[OFR2] rhombohedral HfKS2 (R-3m): atomic volume = 21.3 Å³ per atom
[evGW0@PBEsol] triclinic C10H4Cl2N2S (P-1), at 3 gigapascals: calculated E_g^dir = 2.862 eV